Calculated properties

S at the fcc Rh Σ7 (321)[-111] symmetric tilt GB, one solute atom per 0.81 nm² by r²SCAN (remark: not checked against measurements; a lower, rearranged form isn't counted; the host has moments that may be an artifact) -> E_seg^FS (substitutional site in bulk Rh → as-cleaved surface site, negative = bound) -3.49 eV